Computed values

CaMg₆Cu₆ (P6/mmm) was studied in r2SCAN, where its density of states within about 0.4 eV of the Fermi energy equals 0.400 states/eV per atom.
An isolated sheet of indium(II) telluride (InTe) (R3̄m) (2 monolayers) was studied in optB86b-vdW, where its CBM effective mass equals 0.12 m0.
Within r2SCAN, manganese on the nickel site in Sc₃Ru₂Ni (P4/mmm) (1 of 4 replaced) is found to have an a of 3.221 Å, a unit cell dimension c of 9.447 Å, a mean dopant-site bond length (CN = 14) of 2.971 Å and a relative change in mean atomic volume of 1.720 %.
Within PBEsol, the (110) face of MnFe₂Co₃ (P4/mmm) (8.0 Å thick) (remark: doubtful) is found to have a spin polarization around the Fermi energy of -11.06 %.